S diffusion in fcc Ag (bulk) by DFT (r2SCAN) (remark: this method missed its lab check) -> activation enthalpy of diffusion, including any defect formation enthalpy 1.14 eV
N diffusion along the Σ11 (113)[1-10] symmetric tilt grain boundary in fcc Rh by DFT (r2SCAN) (remark: this method missed its lab check) -> diffusion activation energy along [1-10], including any defect formation 0.93 eV, diffusion activation energy along [33-2], including any defect formation 0.98 eV, activation energy difference relative to bulk diffusion, along the easiest direction -0.30 eV, Qgb,min − Q_bulk + E_seg -0.83 eV
Cd diffusion along the Σ9 (221)[1-10] symmetric tilt grain boundary in fcc Cu by DFT (PBEsol) (remark: the same calculation in r2SCAN missed its lab check) -> diffusion activation energy along [1-10], including any defect formation 0.79 eV, diffusion activation energy along [11-4], including any defect formation 1.31 eV
H diffusion in fcc Al (bulk) by RPBE (remark: the same calculation in r2SCAN missed its lab check) -> activation enthalpy of diffusion, including any defect formation enthalpy 0.18 eV
Cl diffusion along the bcc Mo Σ3[1-10](112) STGB by RPBE (remark: the same calculation in r2SCAN missed its lab check) -> diffusion activation energy along [1-10], including any defect formation 2.44 eV, diffusion activation energy along [11-1], including any defect formation 2.44 eV, activation energy difference relative to bulk diffusion, along the easiest direction -0.56 eV, Qgb,min − Q_bulk + E_seg -1.11 eV
Ge diffusion along the Σ9 (221)[1-10] symmetric tilt grain boundary in fcc Au by DFT (PBEsol) (remark: the same calculation in r2SCAN missed its lab check) -> diffusion activation energy along [1-10], including any defect formation 0.69 eV, diffusion activation energy along [11-4], including any defect formation 0.82 eV
Ir self-diffusion in bulk fcc Ir by RPBE (remark: the same calculation in r2SCAN missed its lab check) -> activation enthalpy of diffusion, including any defect formation enthalpy 4.07 eV
O diffusion in bulk hcp Ru by DFT (r2SCAN) (remark: this method missed its lab check) -> activation enthalpy of diffusion, including any defect formation enthalpy 1.13 eV
Ru self-diffusion along the coincidence interface of Ru(0001) with β-Si3N4(0001), matched at 25:3 surface cells, rotated by 30°, Si3N4 strained by 2.6% and 2.6% by DFT (PBEsol) (remark: the same calculation in r2SCAN missed its lab check; an idealized interface) -> diffusion activation energy along [2-1-10], including any defect formation 3.35 eV, diffusion activation energy along [01-10], including any defect formation 3.35 eV, activation energy difference relative to bulk diffusion, along the easiest direction -2.22 eV
O diffusion along the coincidence interface of Rh(111) with Ti-terminated TiN(111), matched at 16:13 surface cells, rotated by 13.9°, TiN strained by -0.4% and -0.4% by RPBE (remark: the same calculation in r2SCAN missed its lab check; an idealized interface) -> diffusion activation energy along [-101], including any defect formation 1.20 eV, diffusion activation energy along [1-21], including any defect formation 1.20 eV, activation energy difference relative to bulk diffusion, along the easiest direction -0.14 eV, Qgb,min − Q_bulk + E_seg -2.75 eV
Mo self-diffusion along the coincidence interface of Mo(110) with TiN(001), matched at 12:10 surface cells, rotated by 26.2°, TiN strained by -1.9% and -4.1% by RPBE (remark: the same calculation in r2SCAN missed its lab check; an idealized interface) -> diffusion activation energy along [-111], including any defect formation 2.18 eV, diffusion activation energy along [1-12], including any defect formation 2.18 eV, activation energy difference relative to bulk diffusion, along the easiest direction -1.77 eV
Mo self-diffusion along the coincidence interface of Mo(110) with Si-terminated 3C-SiC(111), 6:5 supercell match, relative rotation 19.5°, with the strain (2.3% and 0.2%) applied to SiC by RPBE (remark: the same calculation in r2SCAN missed its lab check; an idealized interface) -> diffusion activation energy along [-111], including any defect formation 2.28 eV, diffusion activation energy along [1-12], including any defect formation 2.40 eV, activation energy difference relative to bulk diffusion, along the easiest direction -1.67 eV